DFT results

Ta(CH3)3Cl2(ads) → Ta(CH3)3Cl(ads) + Cl(ads) on Al-terminated Al3Ta(110), C2H5-precovered at 5.0 nm⁻², A = 1.4 nm² | RPBE//rev-vdW-DF2 (remark: the barrier may be too high, as the path starts above the reactants' lowest state; the layer rearranges into a higher form than its reference, and a lower one may exist; the reactant is unbound in this method, so this means little) | activation barrier from the adsorbed reactant 1.75 eV
wet-etch step in which HF in water breaks the Ga-O bond of the Ga2O3 cluster model GaF2(H2O)-OGa(OH)2(H2O), 3 extra explicit H2O, [etchant] = 1 M, incoming ligand coordinates to the metal first | ωB97M-V/C-PCM//B3LYP-D4 (remark: this method missed its lab check; the change with temperature is unreliable; the metal has fewer neighbors than in many solids, so may react far more easily than its film; the metal may hold too few waters; ωB97M-V's barriers on metals are below measured ones; forms with a further bridge, which can be much lower, were left out) | log10 of the Eyring rate per bond in s⁻¹ (80 °C, 1 mol/L of etchant) 6.5
hydroxyl-terminated hexagonal La2O3(0001) with a surface OH density of 10.0 nm⁻², C atom (in C3H8AlO2; bonded to 3 H and C; one of 2 alike) of the adsorbed product of the step O-AlMe(OiPr)* + H2O → O-Al(OH)(OiPr)* + CH4 (earlier: AlMe2(OiPr) monomer binds at O-H and loses Me as CH4), at a coverage of 0.83/nm² | r2SCAN+rVV10 (remark: one of several forms of this termination; the surface is metastable, as it has a lower form; the product may have lower forms) | bond length C-H 1.09 Å | bond length C-C 1.52 Å | height above the adsorbate-free surface's top heavy atom 1.8 Å
In-Ga-Zn oxide (amorphous, 2:1:3 metal atomic ratio), O atom (bonded to 1 Ga and 3 Zn; 3.98 Å from the defect) at an O vacancy holding one H (charge +1; as H on metal; the missing O was bonded to 1 In, 1 Ga and 1 Zn; nearest metals Zn at 1.9 Å, In at 2.2 Å, In at 3.0 Å, Zn at 3.1 Å and Zn at 3.1 Å) | r2SCAN (remark: such values missed their lab check; a learned potential made the glass; includes a lasting rearrangement of the glass) | quadrupole coupling C_Q of ¹⁷O -2.89 MHz | field-gradient asymmetry η 0.28